PET-MAD-S 1.6 (machine-learned potential) predicts that Vac_Cd⁰ in ordered Cd0.25Hg0.75Se0.5Te0.5 in R3m, no. 160 (32-atom cell, from the pure elements) has an E_f of 2.60 eV.
AM05 predicts that Cd_Hg⁰ (next to 3 S and 1 Te) in ordered Cd0.5Hg0.5S0.75Te0.25 in Pm, no. 6 (32-atom cell, from the pure elements) (remark: doubtful: it includes the strain energy of another functional's geometry) has an E_f of -0.75 eV.